DFT results

Crystal	Space group	Case	Method	Remark	Result
tsumoite (bismuth monotelluride)	-	-	r2SCAN+D4	-	net moment 0.0 μB/atom
MgHgZn2Se4	I-4	-	a fit to the RPA's screening (on r2SCAN's bands)	-	inverse range of the screening 1.18 Å⁻¹
Ba3O2	I41md	-	r2SCAN, intrinsic part, bands filled at 300 K	-	spin Hall conductivity in r2SCAN with the spin along its own flow 3 ħ/e S/cm; spin Hall conductivity in r2SCAN 3 ħ/e S/cm
orthorhombic AsO₅P	P2₁2₁2₁	-	HSE06, on the structure from r2SCAN+rVV10	-	electronic permittivity in HSE06 2.97
rhombohedral lithium lutetium oxide Li₃LuO₃	R3̄	-	DFT-r2SCAN	-	volume 10 Å³/atom
monoclinic Cu₂MgO₈P₂	P2₁/c	-	r2SCAN+U	-	shear modulus 45 GPa; Young's modulus 115 GPa
Zr15VO32	P1	-	r2SCAN+U, with HSE06's ε∞	-	static permittivity 20
Li2Sm2Si3	Cmcm	-	DFT-r2SCAN	-	energy of formation -0.7 eV/atom
Zr2InC MAX phase	P63/mmc	-	Meep, on r2SCAN	-	wire-grid extinction ratio at 365 nm 24.9 dB; wire-grid transmittance at 365 nm 65 %
tetragonal Mn₇Pd₉ intermetallic	I4/mmm	-	Meep, on r2SCAN	-	wire-grid extinction ratio at 248 nm 19.9 dB; wire-grid transmittance at 248 nm 45 %
monoclinic BCY	C2/m	-	DFT-r2SCAN	-	density 4.36 g/cm³; energy above competing phases 25 meV/atom; states at Fermi level 0.21 per eV per atom
Sb2O(SO4)2	P41212	-	AMSET (on r2SCAN's bands)	-	mobility of electrons in the photodiode 1.3 cm²/(V s); mobility of holes in the photodiode 2.1 cm²/(V s)
triclinic Bi₂O₅S	P1	-	DFT-r2SCAN	-	energy of formation -1.3 eV/atom
orthorhombic GePtSe	Pca2₁	-	DFT-r2SCAN	-	shear modulus 77 GPa; Young's modulus 194 GPa
rhombohedral cadmium cyanamide	R3̄m	-	r2SCAN+rVV10	-	density 4.86 g/cm³; energy above competing phases -27 meV/atom; cohesive energy 4.71 eV/atom
trigonal CdGeO₆Te	P312	-	HSE06, with r2SCAN's spin-orbit correction	-	computed band gap in the photodiode 3.77 eV
orthorhombic lanthanum yttrium telluride LaYTe₃	Cmcm	-	ensemble Monte Carlo (on r2SCAN's valleys corrected by HSE06)	still rising where the simulation ends	maximum drift velocity of electrons 0.797 10⁷ cm/s
triclinic bismuth molybdenum oxide BiMoO₄	P1̄	(010) surface plane	DFT-r2SCAN	-	surface energy 0.5 J/m2
orthorhombic strontium rhodium phosphide SrRhP	Pnma	-	r2SCAN+rVV10	-	shear modulus 22 GPa; Young's modulus 58 GPa
orthorhombic SrPdIn₄ intermetallic	Cmcm	-	DFT-r2SCAN	-	bulk modulus 56 GPa
Tm3Au3Sb4	I-43d	(100) surface	DFT-r2SCAN	-	surface energy 1.0 J/m2
triclinic samarium gold oxide Sm₃AuO₆	P1̄	-	DFT-HSE06	4f levels left out	computed least direct gap 3.47 eV
monoclinic Sr₄NiZn₃ intermetallic	Pm	wavelength: 555, thickness: 200	r2SCAN, from the optical spectrum	-	plasma energy of the free electrons 2.97 eV
Hg2ZnSe3	Imm2	temperature: 300	Boltzmann equation in the hybrid HSE06	-	mean width of the phonons, as a share of their frequency, at 300 K by the Boltzmann equation in HSE06 4.61 %; share of the lattice thermal conductivity that is tunnelling between modes at 300 K by the Boltzmann equation in HSE06 6.21 %